DFT results

Calculations on Cs5H4F in R-3m with r2SCAN meta-GGA yield a lowest optical phonon at the zone centre (negative if imaginary) of 25.14 cm⁻¹, a mean electronic relative permittivity of 2.747, a long-wavelength refractive index (mean over directions) of 1.657 and a birefringence (extraordinary less ordinary index) of -0.001. With r2SCAN+D3(BJ), we obtain for ordered Hf0.75Zr0.25S1.25Te0.75 in P3m1, no. 156 a lowest optical phonon at the zone centre (negative if imaginary) of 13.96 cm⁻¹.